1. TlInGeCl3I3 in R3m: LDA cell volume per atom 30 A^3/atom